Simulation summary

Task: estimate the rigid-ion Morse (force field) result for ordered Mg0.25Zn0.75O (space group R3m, rhombohedral) ((10-10) in-plane biaxial strain of -0.5%).
Answer: V/N 11.7 Å³/atom

Task: estimate the PBEsol result for Fe7W (space group Im-3m, cubic).
Answer: E_form 0.02 eV atom⁻¹

Task: estimate the RPBE result for IrNi3Sn4 (space group R3m, rhombohedral).
Answer: V/N 18.1 Å³/atom

Task: estimate the PBEsol result for SrCaF4 (space group R-3m) (+1.5% biaxial strain in the (0001) plane).
Answer: ε_zz (z normal to the (0001) plane) -1.392 %

Task: estimate the PBEsol result for Hf2N4NbTi (space group R3m, rhombohedral) ((0001) in-plane biaxial strain of +1%).
Answer: ε_zz (z normal to the (0001) plane) -0.943 %

Task: estimate the PBEsol result for CHfNZr (space group R3m, rhombohedral) ((0001) in-plane biaxial strain of -3%).
Answer: ε_zz (z normal to the (0001) plane) 1.977 %

Task: estimate the PBE+U result for As2FeNi2O8 (space group Cmce, orthorhombic).
Answer: lattice parameter a 6.119 angstrom, b 11.38 angstrom and c-axis lattice parameter 8.361 angstrom

Q: What does PW91 give for P4SeTi2 (space group P-6m2, hexagonal)?
A: The V/N is 23.2 Å³/atom.